The band of the Si-O stretch of OH bonded to Si (mixed with the bend of OH bonded to Si; motion of the slab's own bonds; 9 modes per cell) at the reacting site before the step O-SiMe3* + AlCl3 → O-AlCl2* + SiMe3Cl (earlier: SiMe3(NMe2) binds at O-H and loses NMe2 as HNMe2) on (101)-oriented alpha-cristobalite SiO2 with 4.9 Q3 Si-OH surface sites per nm² (1.6 nm² surface cell) was studied in rev-vdW-DF2 (remark: not checked against measurements), where its integrated IR absorption intensity per cell, polarised along the surface normal equals 580 km/mol.